Calculated properties

AsTaTe [Immm], (001) surface, 6.4-Å-thick slab
functional: r²SCAN+SOC
calculated bandgap energy: 0.00 eV

Co5Fe2Ni5 [C2/m], neutral iron-on-nickel antisite defect (FeNi) (next to 5 Co, 3 Fe and 4 Ni), 36-atom host supercell
functional: r²SCAN
mean outward NN displacement Δr around the defect: 0.018 Å
largest atomic shift in the host crystal: 0.062 Å

Al4Pd9Pt [P1], dopants on mutually distant sites
functional: GGA-PBEsol
DOS near EF (about ±0.4 eV): 0.377 states/eV per atom

MnNa2Se4Zr [P2/m], neutral missing sodium atom (VNa) (site 1 of 2), 32-atom host supercell
functional: PBEsol+DMFT
remark: not the ground state
max. long-lived d moment (PM state): 4.666 Bohr magnetons
max. instantaneous d moment: 4.705 Bohr magnetons

AlAu4Mg2Sc [R-3m], neutral missing scandium atom (VSc), 32-atom host supercell
functional: r²SCAN
DOS near EF (about ±0.4 eV): 0.363 states/eV per atom

Pt7Rh2 [P-31m]
functional: r²SCAN
lattice parameter along the a axis: 4.794 Å
cell parameter along the c axis: 6.761 Å

PtSSe [P3m1], neutral platinum-on-selenium antisite defect (PtSe) (site 2 of 3), 36-atom host supercell
functional: r²SCAN+rVV10
mean outward NN displacement Δr around the defect: -0.138 Å
largest atomic shift in the host crystal: 0.283 Å

Cl5CoTl3 [I4/mcm]
functional: ωB97X
calculated maximum bandgap in the neighbourhood of the Fermi energy: 8.228 eV
calculated energy of the lowest unoccupied state relative to the highest occupied state: 8.228 eV
maximum site-projected spin moment: 2.627 Bohr magnetons

MoNbTa6 [Cmmm], neutral interstitial carbon atom (C(i)), 32-atom host supercell
functional: r²SCAN
DOS near EF (about ±0.4 eV): 1.037 states/eV per atom

AlGaS2Se [Cm], (010) surface, 9.3-Å-thick slab
functional: r²SCAN
remark: doubtful: the cells may differ in a second way, such as a distortion that only some of them made, so their differences needn't come from the stated change
surface energy γ: 0.48 J/m^2

BCrF6In [P1], copper on the chromium site (CuCr), 1 out of 4
functional: r²SCAN
calculated maximum bandgap in the neighbourhood of the Fermi energy: 1.298 eV
calculated energy of the lowest unoccupied state relative to the highest occupied state: 0.108 eV

Al2C2NbTi3 [P3m1], hafnium on the niobium site (HfNb), 1 out of 4
functional: PET-MAD-S 1.6 (machine-learned potential)
ΔE_sub: -0.14 eV